crystal & case & functional & remark & ¹⁷O quadrupolar coupling constant C_Q [MHz] \\
\hline
amorphous InGaZnO$_4$ with a low mass density of 4.75 g cm⁻³ & O atom (bonded to 2 In and 1 Zn; 2.98 Å from the defect) at an O vacancy (charge +2; the missing O was bonded to 1 In and 2 Ga; nearest metals Ga at 1.9 Å, Ga at 2.0 Å, In at 2.4 Å, Ga at 3.3 Å and Ga at 3.5 Å) & HSE06 on r2SCAN geometries & such values missed their lab check; a learned potential made the glass & 6.49 \\